Calculated properties

ZrSnSe4 (C2/m, no. 12); rev-vdW-DF2; volume: 26.0 Å³ per atom